r2SCAN predicts that BeZn3Se4 (P-43m) has an E_mix (ref. ZnSe and BeSe, both F-43m) of 15.82 meV atom⁻¹.